Within DD-r2SCAN, N on O's site in monoclinic HfO2 (P21/c) (on the O site with 3 Hf neighbours at a mean 2.08 Å, net spin 1 μB at charge +4 and 0 μB at charge +3, in a metastable form at charge +4) (remark: it has rearranged away from the named sites; one charge is never the lowest (negative U); the host also self-traps holes; from an extrapolated curve; such barriers missed their lab check, and real ones can be far lower) is found to have a classical capture barrier from the configuration-coordinate curves (hole capture at charge +3) of 0.01 eV.
Within DD-r2SCAN, interstitial Cd in diamond cubic Si (Fd-3m) (net spin 1 μB at charge +1 and 0 μB at charge 0, in a metastable form at charge +1) (remark: one charge is never the lowest (negative U); one vibration describes it poorly; such barriers missed their lab check, and real ones can be far lower) is found to have a classical capture barrier from the configuration-coordinate curves (hole capture at charge 0) of 0.17 eV.
Within HISS, Ga_Si in β-Si3N4 (spin-polarized, total moment 1 μB at charge state 0 and 0 μB at charge state -1) (remark: from an extrapolated curve; such barriers missed their lab check, and real ones can be far lower) is found to have a classical capture barrier from the configuration-coordinate curves (hole capture at charge -1) of 0.01 eV.
Within DD-r2SCAN, Re on Ga's site in wurtzite GaN (P63mc) (net spin 1 μB at charge +1 and 0 μB at charge 0) (remark: such barriers missed their lab check, and real ones can be far lower) is found to have a classical capture barrier from the configuration-coordinate curves (electron capture at charge +1) of 0.00 eV and a Marcus capture barrier (electron capture at charge +1) of 0.00 eV.
Ga on Si's site next to a vacancy of C in 4H-SiC (P63mc) (on the hexagonal site of Si and the quasi-cubic site of C, net spin 0 μB at charge +1 and 1 μB at charge 0) was studied in HISS (remark: from an extrapolated curve; such barriers missed their lab check, and real ones can be far lower), where its classical capture barrier from the configuration-coordinate curves (electron capture at charge +1) equals 0.31 eV.
Within DD-r2SCAN, H_i in baddeleyite (ZrO2) (total magnetic moment 1 μB for q = 0 and 0 μB for q = -1, metastable configuration at q = 0) (remark: one charge is never the lowest (negative U); such barriers missed their lab check, and real ones can be far lower) is found to have a classical capture barrier from the configuration-coordinate curves (electron capture at charge 0) of 0.21 eV and a Marcus capture barrier (electron capture at charge 0) of 0.19 eV.
Ag on Ga's site in InGaZnO4 (P2/m) (with its cations ordered, net spin 1 μB at charge +1 and 0 μB at charge 0) was studied in HISS (remark: such barriers missed their lab check, and real ones can be far lower), where its classical capture barrier from the configuration-coordinate curves (electron capture at charge +1) equals 0.70 eV, its Marcus capture barrier (electron capture at charge +1) equals 0.84 eV, its classical capture barrier from the configuration-coordinate curves (hole capture at charge 0) equals 0.02 eV and its Marcus capture barrier (hole capture at charge 0) equals 0.04 eV.
O_Ge in diamond-cubic Ge (spin-polarized, total moment 1 μB at charge state -1 and 0 μB at charge state -2) was studied in DD-r2SCAN (remark: it has rearranged away from the named sites; from an extrapolated curve; such barriers missed their lab check, and real ones can be far lower), where its classical capture barrier from the configuration-coordinate curves (hole capture at charge -2) equals 0.38 eV.